Q: What does ωB97M-V/SMD//B3LYP-D4 give for the breaking of the silicon-silicon bond in Si(SiH$_{3}$)$_{2}$F-SiH$_{3}$ (a molecular model of silicon) by the NH$_{2}$O⁻ ion in water (microsolvated by 3 extra waters, 1 mol/L etchant, associative route) (remark: this method missed its lab check)?
A: The free energy of intermediate 1 (adduct) at 25 °C with respect to the separated reactants is -22.3 kJ mol⁻¹, the Gibbs free energy of TS2 (Si–O bond formation) relative to the separated reactants at 25 °C is 0.9 kJ mol⁻¹, the Gibbs free energy of the second intermediate (adduct) relative to the separated reactants at 25 °C is -7.6 kJ mol⁻¹, the ΔG(TS3) vs. separated reactants, Si–Si bond breaking, T = 25 °C is 23.2 kJ mol⁻¹, the INT3 free energy at 25 °C referenced to infinitely separated reactants (after bond scission, with a new group on the reaction center) is -10.1 kJ mol⁻¹ and the G$_{rel}$ of the 4th TS (H transfer, 25 °C, zero at separated reactants) is -4.9 kJ mol⁻¹.

Q: What does ωB97M-V/C-PCM//B3LYP-D4 give for the cleavage of the Ga–As bond by H$_{2}$SO$_{4}$ in water for the Ga(OH)$_{2}$(H$_{2}$O)-AsH$_{2}$ cluster model of GaAs (via initial addition of the incoming ligand to the metal, 1 M etchant as a preformed complex, 3 added explicit waters) (remark: this method missed its lab check; includes the metal's uptake of water; the metal may hold too few waters)?
A: The relative Gibbs free energy of INT1 vs. separated reactants (bond intact, no new non-water group on the metal, 25 °C) is -7.7 kJ mol⁻¹.

Q: What does ωB97M-V/SMD//B3LYP-D4 give for the hydrolysis of the Si–O bond of Si(CH$_{3}$)$_{2}$F-OSiH$_{3}$ (a low-k organosilicate cluster model) in aqueous solution (model with 3 extra explicit waters, reacting associatively in pure water) (remark: this method missed its lab check)?
A: The free energy of intermediate 1 (adduct) at 25 °C with respect to the separated reactants is 91.2 kJ mol⁻¹ and the Gibbs free energy of the second intermediate (adduct) relative to the separated reactants at 25 °C is 94.8 kJ mol⁻¹.

Q: What does LC-ωPBE-D3(BJ)/SMD//B3LYP-D4 give for Si-H cleavage by OH⁻(aq) in Si(SiH$_{3}$)$_{2}$(OH)-H (cluster model for Si) (microsolvated by 3 extra waters, 1 mol/L etchant, associative route) (remark: this method missed its lab check)?
A: The free energy of intermediate 1 (adduct) at 25 °C with respect to the separated reactants is 19.4 kJ mol⁻¹ and the Gibbs free energy of the second intermediate (bond cleaved, new group on the central atom) relative to the separated reactants at 25 °C is 35.6 kJ mol⁻¹.